1. CdCu$_2$Pr$_2$ [C2/m]: r²SCAN lowest antisite pair formation energy 1.02 eV